{"compound": "Al2 Ga1 In3 S15 Zn6", "space_group": "P31m", "method": "optB86b-vdW", "heat of formation [eV atom⁻¹]": -0.78}
{"compound": "titanium(II) oxide (TiO)", "space_group": "Pm-3m", "experiment": "TiO (phase not stated): formation enthalpy -519.7 kJ/mol (298 K)", "method": "r²SCAN+U", "heat of formation [eV atom⁻¹]": -2.48}
{"compound": "Co3 Mn2", "space_group": "R-3m", "method": "r2SCAN", "heat of formation [eV atom⁻¹]": -0.12}
{"compound": "O3 Sn1 W1", "space_group": "P2_1/c", "method": "r²SCAN+rVV10", "heat of formation [eV atom⁻¹]": -1.84}
{"compound": "B3 Nb2 Rh2", "space_group": "Pca2_1", "method": "r2SCAN", "heat of formation [eV atom⁻¹]": -0.63}
{"compound": "Sr2Y2O5", "space_group": "Pnma", "method": "r2SCAN", "heat of formation [eV atom⁻¹]": -3.38}
{"compound": "Al1 Li3 Pt6", "space_group": "Cmmm", "method": "r2SCAN", "heat of formation [eV atom⁻¹]": -0.64}
{"compound": "La3Y2Si5", "space_group": "Pnma", "method": "r2SCAN", "heat of formation [eV atom⁻¹]": -0.82}
{"compound": "Co2Zr2TaN5", "space_group": "C2/m", "method": "r2SCAN", "heat of formation [eV atom⁻¹]": -1.06}
{"compound": "ZnSiP2", "space_group": "P-4m2", "experiment": "ZnSiP2 (I-42d): formation enthalpy -123.9 kJ/mol", "method": "r2SCAN", "heat of formation [eV atom⁻¹]": -0.35}
{"compound": "Al6 Mn6 Nb1 Si8", "space_group": "I4mm", "method": "r2SCAN", "heat of formation [eV atom⁻¹]": -0.27}
{"compound": "Pt2 Ti1", "space_group": "P2_1/m", "method": "r2SCAN", "heat of formation [eV atom⁻¹]": -0.94}
{"compound": "MgTiTeO6", "space_group": "P312", "method": "r²SCAN+U", "heat of formation [eV atom⁻¹]": -2.31}
{"compound": "Sb2 Se7 V1", "space_group": "P-1", "method": "r²SCAN+rVV10", "heat of formation [eV atom⁻¹]": -0.39}
{"compound": "As2 Pt1 Y2", "space_group": "P6_3mc", "method": "r2SCAN", "heat of formation [eV atom⁻¹]": -1.52}
{"compound": "Cu1 H6 Ra1 Rh1", "space_group": "P6_3/m", "method": "r2SCAN", "heat of formation [eV atom⁻¹]": -0.36}